DFT results

WSi2 (space group C222)
functional: DFT-PBEsol
energy above competing phases: 21 meV/atom
states at Fermi level: 0.07 per eV per atom

V3N (space group P2_1)
functional: DFT (r2SCAN)
energy above competing phases: 31 meV/atom
states at Fermi level: 0.54 per eV per atom